Task: estimate the PBEsol result for YCrF6 (R-3).
Answer: ΔE_f -3.36 eV per atom

Q: What does PBEsol give for BaAl2Te4 (I422)?
A: The ΔE_f is -0.86 eV per atom.

Task: estimate the r²SCAN result for Mg2GeO4 (Imma).
Answer: ΔE_f -2.56 eV per atom

Task: estimate the TPSS result for YNiAs (P63/mmc).
Answer: ΔE_f -1.08 eV per atom